DFT results

Within HSE06 hybrid DFT, BaPrAuS3 (Cmcm) (remark: 4f levels left out) is found to have a calculated bandgap of 2.3 eV.
Within a learned potential, Reuss's bound at 300 K, on a structure that the potential relaxed and DFT didn't, tetragonal phosphorus oxynitride (P4₁, No. 76) is found to have a MLIP-predicted bulk modulus (Reuss average) at room temperature of 45.5 GPa. As measured, PON (cristobalite-type, I-42d) has a bulk modulus of 59.8 GPa (single crystal, 298 K, fourth-order Birch-Murnaghan fit to 55 GPa, single-crystal X-ray diffraction).
Within r2SCAN meta-GGA, hexagonal Al₅Ag (P6₃/mmc, No. 194) is found to have a calculated bandgap of 0.0 eV.
monoclinic SnPt₂Zn₂O₈ (C2/m, No. 12) was studied in r2SCAN meta-GGA, where its average volume per atom equals 12 Å^3/atom.
Within r2SCAN+rVV10, tetragonal MoNb₂Sb₃Te₄ (I-42m, No. 121) is found to have a ΔHf of -0.3 eV/atom.
Within HSE06 hybrid DFT, HfSn3O8 (Cmmm) is found to have a calculated bandgap of 3.7 eV.
tetragonal Cu₂LiCsSe₃ (P4₂/mmc, No. 131) was studied in r2SCAN meta-GGA, where its average volume per atom equals 23 Å^3/atom.
Within Boltzmann equation in the hybrid HSE06, monoclinic nickel bromate (P2₁, No. 4) (temperature: 300) is found to have a mean relative phonon linewidth at room temperature (BTE, HSE06) of 5.59 % and an off-diagonal fraction κOD/κL at room temperature from phonon Boltzmann transport at the HSE06 level of 41.63 %.